Simulation summary

Crystal, Case, Theory, Remark, Initial-state O 1s core-level binding energy shift relative to the O average in the defect-free film [eV], Initial-state O 1s core-level binding energy shift relative to the same atom in the defect-free structure [eV]
amorphous InGaZnO4, "O atom (bonded to 1 In, 1 Ga and 2 Zn; 2.62 Å from the defect) at interstitial H (charge -1; as H on metal; nearest metals Zn at 1.7 Å, Ga at 1.8 Å, Zn at 2.7 Å, Ga at 2.9 Å and Zn at 3.0 Å)", r2SCAN, "not checked against measurements; a learned potential made the glass; usually not the lowest form at this charge; without the cell's charged background, about 0.2 eV higher per unit of positive charge; with the core hole its sign may differ", -0.29, -0.23